Simulation summary

Crystal & Case & Method & Remark & Result \\
\hline
CH$_3$OH* dissociating to CH$_3$O* + H* on Al/Cu-terminated η2-CuAl(001) (b < c < a) & - & RPBE//rev-vdW-DF2 & - & activation barrier from the adsorbed reactant 0.53 eV; energy of the transition state relative to the gas-phase reactant 0.08 eV \\
gas-phase ligand-exchange reaction Mo(CH$_3$)$_2$Cl$_2$ + Al(CH$_3$)$_3$ → Mo(CH$_3$)$_3$Cl + Al(CH$_3$)$_2$Cl & - & ωB97X-D3(BJ) & - & Mo-Cl distance (reacting bond in the first reactant) 2.25 Å; Mo-Cl Mayer bond order (reacting bond in the first reactant) 1.04; Hirshfeld charge on the Mo in the first reactant 0.64 e; Al-C distance (reacting bond in the second reactant) 1.96 Å; Al-C Mayer bond order (reacting bond in the second reactant) 1.05; Hirshfeld charge on the Al in the second reactant 0.59 e \\
Cu(110) (clean surface) & ordered monolayer of the phosphonic acid C10H6F17O3P (R-PO(OH)2 → RPO3H* + ½ H2, R = 1H,1H,2H,2H-perfluorodecyl), packing density 3.19 molecules/nm², 2 per supercell & rev-vdW-DF2 & not checked against measurements; a thicker slab binds a little more weakly & reaction energy per molecule (from the uncoated surface and the gas, negative if favourable) -2.54 eV; reaction energy per area (from the uncoated surface and the gas, negative if favourable) -8.1 eV/nm² \\
gaseous MnCp(CO)2(NH3)⁺ & doublet, cation of: amminedicarbonyl(cyclopentadienyl)manganese & ωB97X-D3(BJ) & - & Hirshfeld spin population on each carbonyl ligand 0.00; Hirshfeld spin population on the ammine ligand 0.02 \\